DFT results

An In atom (with a share of the trapped electrons; neighbours O at 2.09, 2.13, 2.18 and 2.42 Å; nearest metal Zn at 2.67 Å; 1.81 Å from the defect) at an O vacancy (charge 0; the missing O was bonded to 2 In, 1 Ga and 1 Zn; nearest metals In at 1.8 Å, Zn at 1.9 Å, Ga at 2.2 Å, In at 2.7 Å and Zn at 3.2 Å) in amorphous InGaZnO4 was studied in HSE06 on r2SCAN geometries (remark: such values missed their lab check, which had only other elements; a learned potential made the glass), where its ¹¹⁵In C_Q equals -275 MHz and its η (EFG) equals 0.27.